With HSE06 on r2SCAN geometries, we obtain for an O atom (bonded to 2 In and 2 Ga; 2.94 Å from the defect) at an O vacancy holding one H (charge +1; as H on metal; the missing O was bonded to 2 In and 2 Ga; nearest metals Ga at 1.8 Å, In at 2.2 Å, Ga at 2.3 Å, In at 2.4 Å and Ga at 3.4 Å) in amorphous oxide of In and Ga in the atomic ratio 2:1 (remark: such values missed their lab check; a learned potential made the glass; the structure isn't a minimum in HSE06; the sign means little, as η is near 1) a ¹⁷O quadrupole coupling constant (C_Q) of 2.59 MHz. With r2SCAN on HSE06 geometries, we obtain for substitutional In in cubic diamond (C) (charge +1, spin 1, about C3v symmetry, nucleus: C with 4 C at 1.50 to 1.57 Å, 1.5 Å from the atom with the most spin, mean of 6 alike) a spin-up minus spin-down electron count in the atom's Voronoi cell of 0.016 electrons.